Computed values

At the r²SCAN level, HoCuGe (P6_3/mmc, #194) shows an interband ε2 (3 eV) of 8.1 and an interband ε2 (5 eV) of 10.